Crystal & Case & Method & Remark & Result \\
\hline
AlN with dual cation substitution by Mg (8.33%) and Zr (8.33%) in the layered-hexagonal (h-BN-type) phase, layers held planar & in-plane cell vectors of the wurtzite phase's (0001) plane scaled by +2% biaxial strain, one special quasi-random Al$_{40}$Mg$_{4}$Zr$_{4}$N$_{48}$ cell & PBEsol & not checked against measurements & unit-cell edge length a 3.246 Å; c-axis lattice constant 4.381 Å \\
α-cristobalite SiO$_{2}$(101) slab bearing 4.9 single silanols (≡Si-OH) per square nanometer of surface & band of the symmetric Ir-C stretch of CH bonded to two C and Ir (mixed with the skeletal bend at CH bonded to two C and Ir; one mode per cell) at the reacting site after the step O-H* + Ir(EtCp)(cod) → O-Ir(cod)* + EtCpH (cod = 1,5-cyclooctadiene), simulation cell of 1.6 nm² & r2SCAN+rVV10 & the product may have lower forms & avg. bond length (stretching bonds) 2.075 Å; Cartesian interatomic force constant along the bond 9.5 eV/Å²; band composition (share of the assigned motion) 38 % \\
reaction (CH3)2NNH2* → N(CH3)2* + NH2* on Rh(111) precovered with 1.9 (MeCp) per nm² & A = 1.57 nm² & harmonic transition-state theory on r2SCAN+rVV10//rev-vdW-DF2 & the same calculation in rev-vdW-DF2 missed its lab check on clean surfaces' barriers; any barrier to entering the layer is left out; the slab's lower magnetic state isn't used; may be too fast, as any rise to the separated fragments isn't counted & log10 of the reactive uptake coefficient at 300 °C, excluding site blocking by the layer 0.0 \\
amorphous In-Zn oxide (In:Zn = 1:2) & O atom (bonded to 2 In and 2 Zn; 3.47 Å from the defect) at an O vacancy (charge +2; the missing O was bonded to 2 In and 2 Zn; nearest metals Zn at 2.2 Å, In at 2.5 Å, In at 2.6 Å, Zn at 2.7 Å and Zn at 3.1 Å) & r2SCAN & not checked against measurements; a learned potential made the glass; without the cell's charged background, about 0.2 eV higher per unit of positive charge; with the core hole its sign may differ & ΔE$_{B}$(O 1s, initial state) with respect to the pristine-film O average -0.01 eV; change in the atom's initial-state O 1s binding energy on introducing the defect 0.05 eV \\
amorphous Hf2Si2O5N2 & reaction Si-N + H2 → Si-H + H-N of one molecule with one Si-N bond, at one 1.71 Å bond picked for a low transition state, with the attacked Si bonded to 2 O and 2 N, and the leaving N to 1 Si and 3 Hf at angles of 84°, 123° and 134° to the bond & r2SCAN+rVV10 & not checked against measurements; a learned potential made the glass; the search is unsure in glasses with a metal & ΔE(free molecule + empty glass → pre-reaction complex) 0.07 eV \\
Si dangling bond (backed by three O) with added OH near the interface of SiO2 on Si(001) (model 2) & depth in a-SiO$_{2}$ = 2.6 Å, relative to interface 1 & HSE06 & one site in one model; its depth differs with its charge & total spin magnetization in charge state 0 0.00 Bohr magnetons \\
ferroelectric orthorhombic (Pca2_1) Hf$_{0.5}$Zr$_{0.5}$O$_{2}$(111) sandwiched between short-circuited Ir(111) electrodes & 6 cation planes thick, ordered alloy, fcc Ir strained to fit the film, abrupt single-domain model, polarization counted from cubic fluorite, with 1 O removed for each outermost cation at its top interface & TASK on r2SCAN+rVV10 geometries & not checked against measurements; such voltages were far off in lab checks, mostly with the wrong sign & built-in bias from the top-minus-bottom electron barrier difference at zero electric displacement -0.77 V \\
decomposition of adsorbed SiH$_{2}$(CH$_{3}$)$_{2}$ to adsorbed SiH$_{2}$CH$_{3}$ and adsorbed CH$_{3}$ on the W(110) surface & - & rev-vdW-DF2 & this method missed its lab check; it probably has a faster way to split & reaction barrier measured from the adsorbed reactant 0.43 eV; E$_{TS}$ relative to the gas-phase reactant -1.88 eV \\
O dangling bond (backed by two Al) with F in place of the O near the interface of amorphous Al2O3 on monolayer WSe2 & depth in a-Al$_{2}$O$_{3}$ = 1.5 Å, relative to interface 1 & HSE06+D3(BJ) & one site in one model; shallow levels aren't counted & stable charge state q for all Fermi levels in the gap of the WSe$_{2}$ monolayer 0.00 e \\
Cl on O's site in amorphous Ga-Zn oxide (Ga:Zn = 5:1) & mean over sites, Fermi level at the conduction band minimum, against ½Cl2 and ½O2 & HSE06 (relaxed in HSE06) & a learned potential made the glass; not checked against measurements & E^f (q = +1) 3.23 eV; E^f (q = -1) 3.16 eV \\
bare Al(111) & ordered monolayer of the thiol C4H10S (R-SH → RS* + ½ H2, R = butyl), 3.63 molecules per nm², 1 per cell & rev-vdW-DF2 & this kind of calculation missed its lab check; such tilts were far too large & chain tilt angle from the surface normal 53 degrees \\
bixbyite In$_{2}$O$_{3}$ & Te$_{O}$, charge +1, spin 1/2, about C1 symmetry, nucleus: In with 6 O at 2.16 to 2.21 Å, 5.2 Å from the atom with the most spin & PBEsol on HSE06 geometries & this charge is never the stable one; the isotropic part lacks core polarization & indium-115 isotropic HFC constant 102 MHz; axial hyperfine parameter b for indium-115 (with A∥ = a + 2b) 1.53 MHz \\